DFT results

We ran rev-vdW-DF2 on PdO2F5 [P1, no. 1] (pressure: 1 GPa) and found that its density of states within about 0.2 eV of the Fermi energy is 0.715 states/eV per atom. When ZrCrPt6 [P4/mmm, no. 123] is calculated with DFT-r2SCAN, the mean atomic volume is 16 Å3/atom. When Rb3NbO4 [I-42m, no. 121] (under biaxial strain of +4.5% in the (100) plane, other dimensions fixed) is calculated with DFT-PBEsol, the energy difference ΔE with respect to the unstrained lattice is 17.73 meV per atom and the mean in-plane stress σ_∥ (positive = tensile) is 2.463 GPa. We ran WC on InGa4AlP6 [Pmm2] and found that its hole effective mass (harmonic mean over directions) is 0.241 m_e. We ran LDA (VWN) on Nb7Sn [I4/mmm, no. 139] and found that its density of states within about 0.2 eV of the Fermi energy is 1.166 states/eV per atom. When ZrFeSi [P4/nmm, no. 129] is calculated with optB88-vdW, the density of states within about 0.2 eV of the Fermi energy is 0.503 states/eV per atom. We ran DFT-r2SCAN on TiRh2Al5 [Cm] (+0.8% uniaxial strain along [001]) and found that its mean atomic volume is 15 Å3/atom. We ran DFT-PBEsol on Ir5Au [Cmmm, no. 65] ((100) biaxial strain, ε = +1%) and found that its computed electronic band gap is 0.0 eV.